Calculated properties

* KGaGeSe4 in I-4, No. 82: DFT (PBEsol) static dielectric constant κ 8.9
* SrAg5 in F-43m, on the lattice of CaAg5: MS2 mean density of states in a window of roughly ±0.2 eV centred on EF 0.491 states/eV per atom
* ordered Ba0.25Sr0.75Te in Pm-3m, No. 221: r2SCAN meta-GGA cell length a 6.811 Å, mass density 4.786 g/cm3, average nearest-neighbor distance ⟨dNN⟩ 3.405 Å
* Pb2CdSnTe4 in P4mm, No. 99, -2.4% biaxial strain in the (110) plane: optB88-vdW calculated E_gap 0.00 eV
* ordered Cd0.6Zn0.4Te in I-4m2, No. 119: TASK electron effective mass 0.14 m0
* Pt5Pd in P4/mmm, No. 123: MS1 mean atomic volume 14.7 Å³/atom
* NaLiSe in F-43m, No. 216: DFT-LDA electron effective mass 0.25 m0
* MoNbAl2 in P4/mmm, No. 123: DFT-LDA mean density of states in a window of roughly ±0.2 eV centred on EF 0.662 states/eV per atom, mean Fermi velocity ⟨vF⟩ 5.231 10⁵ m/s
* Ta2GaC in R3m: HSE06 hybrid DFT mean density of states in a window of roughly ±0.2 eV centred on EF 0.292 states/eV per atom, mean Fermi velocity ⟨vF⟩ 6.562 10⁵ m/s
* ordered K0.5Na0.5ZnP in P-3m1, No. 164: HSE06 hybrid DFT calculated direct band gap 1.845 eV, orientationally averaged effective hole mass (harmonic average) 0.247 m0
* Li2GaBS4 in I-4, No. 82: DFT (PBEsol) (remark: without LO-TO splitting) highest Γ-point phonon frequency 642 1/cm
* TaWInC in P-6m2, No. 187: WC mean density of states in a window of roughly ±0.2 eV centred on EF 0.451 states/eV per atom